Formula; Symmetry; Case; Functional; Remark; ω_max(Γ) [cm^-1]
ordered Zn0.5Hg0.5Se0.25Te0.75; P3m1, No. 156; -2.4% biaxial strain in the (10-10) plane; PET-MAD-S 1.6 (machine-learned potential); without LO-TO splitting; 198